Calculated properties

r2SCAN run on YNi4Ge2 (space group P42/mnm) finished: Im ε_inter at ħω = 3 eV = 8.7, Im ε_inter at ħω = 5 eV = 7.3
r2SCAN run on La2NiP2 (space group P63/mmc) finished: Im ε_inter at ħω = 0.5 eV = 4.0, Im ε_inter at ħω = 0.75 eV = 6.5, Im ε_inter at ħω = 1 eV = 17, Im ε_inter at ħω = 1.25 eV = 12, Im ε_inter at ħω = 1.5 eV = 12, Im ε_inter at ħω = 2 eV = 17
r2SCAN run on PdAu2Zn4 (space group Cmmm) finished: Im ε_inter at ħω = 3 eV = 7.6, Im ε_inter at ħω = 5 eV = 4.4
r2SCAN run on TaNb2Rh (space group Ama2) finished: Im ε_inter at ħω = 3 eV = 20, Im ε_inter at ħω = 5 eV = 12
r2SCAN run on IrSb (space group P63/mmc) finished: Im ε_inter at ħω = 0.5 eV = 13, Im ε_inter at ħω = 0.75 eV = 15, Im ε_inter at ħω = 1 eV = 20, Im ε_inter at ħω = 1.25 eV = 18, Im ε_inter at ħω = 1.5 eV = 18, Im ε_inter at ħω = 2 eV = 12
r2SCAN+rVV10 run on Na3PtSb2 (space group Immm) finished: Im ε_inter at ħω = 3 eV = 9.0, Im ε_inter at ħω = 5 eV = 7.9
r2SCAN run on YSnSi (space group Cmcm) finished: Im ε_inter at ħω = 3 eV = 15, Im ε_inter at ħω = 5 eV = 9.7
r2SCAN run on Y6Ir5Cu (space group Immm) finished: Im ε_inter at ħω = 0.5 eV = 105, Im ε_inter at ħω = 0.75 eV = 70, Im ε_inter at ħω = 1 eV = 44, Im ε_inter at ħω = 1.25 eV = 27, Im ε_inter at ħω = 1.5 eV = 17, Im ε_inter at ħω = 2 eV = 10
r2SCAN run on SrAg5In7 (space group Imm2) finished: Im ε_inter at ħω = 3 eV = 10, Im ε_inter at ħω = 5 eV = 2.7
r2SCAN run on MgPdSi (space group P21/c) finished: Im ε_inter at ħω = 0.5 eV = 65, Im ε_inter at ħω = 0.75 eV = 44, Im ε_inter at ħω = 1 eV = 31, Im ε_inter at ħω = 1.25 eV = 32, Im ε_inter at ħω = 1.5 eV = 25, Im ε_inter at ħω = 2 eV = 16
r2SCAN run on PtAuZn (space group Amm2) finished: Im ε_inter at ħω = 0.5 eV = 26, Im ε_inter at ħω = 0.75 eV = 31, Im ε_inter at ħω = 1 eV = 36, Im ε_inter at ħω = 1.25 eV = 33, Im ε_inter at ħω = 1.5 eV = 25, Im ε_inter at ħω = 2 eV = 17
r2SCAN run on Zr4MnIr3 (space group I4/mmm) finished: Im ε_inter at ħω = 3 eV = 11, Im ε_inter at ħω = 5 eV = 13
r2SCAN run on Mo2Fe3Ge (space group R-3m) finished: Im ε_inter at ħω = 0.5 eV = 78, Im ε_inter at ħω = 0.75 eV = 62, Im ε_inter at ħω = 1 eV = 42, Im ε_inter at ħω = 1.25 eV = 34, Im ε_inter at ħω = 1.5 eV = 30, Im ε_inter at ħω = 2 eV = 26
r2SCAN run on BaCu3Zn2 (space group Cmcm) finished: Im ε_inter at ħω = 3 eV = 7.8, Im ε_inter at ħω = 5 eV = 4.0
r2SCAN run on Li8PbSn2 (space group R-3m) finished: Im ε_inter at ħω = 3 eV = 19, Im ε_inter at ħω = 5 eV = 5.1
r2SCAN run on Au3In2Ga2 (space group C2/m) finished: Im ε_inter at ħω = 0.5 eV = 89, Im ε_inter at ħω = 0.75 eV = 66, Im ε_inter at ħω = 1 eV = 58, Im ε_inter at ħω = 1.25 eV = 41, Im ε_inter at ħω = 1.5 eV = 31, Im ε_inter at ħω = 2 eV = 22